Simulation summary

## Pt4Sb (space group #87)
DFT (LDA) results
formation energy: -0.1 eV/atom

## ScIr2Pb (space group #225)
DFT-r2SCAN results
formation energy: -0.3 eV/atom

## MnRu2As (space group #225)
r2SCAN+rVV10 results
formation energy: -0.3 eV/atom

## Hf2TiCN2 (space group #139)
LAK results
remark: doubtful: it includes the strain energy of another functional's geometry
formation energy: -1.6 eV/atom

## AuIn2Sn2Sb (space group #166)
DFT-HSE06 results
remark: doubtful: it includes the strain energy of another functional's geometry
formation energy: 0.0 eV/atom

## Ag2ZnGeSeS3 (space group #8)
DFT-PBEsol results
formation energy: -0.3 eV/atom

## Ga3AlN2P2 (space group #38)
MS1 results
formation energy: -0.4 eV/atom

## Mo2SSe3 (space group P-3m1)
DFT (LDA) results
remark: doubtful: it includes the strain energy of another functional's geometry
formation energy: -0.6 eV/atom

## KCaBN2 (space group #119)
PET-MAD-S 1.6 (machine-learned potential) results
formation energy: -0.9 eV/atom

## CsZnCdBO3Cl2 (space group R3)
DFT-r2SCAN results
formation energy: -2.0 eV/atom

## BeAl2SiN4 (space group #121)
PET-OMat-S (machine-learned potential) results
formation energy: -1.3 eV/atom

## AlSc2In2N5 (space group #44)
mBEEF results
remark: doubtful: it includes the strain energy of another functional's geometry
formation energy: -0.9 eV/atom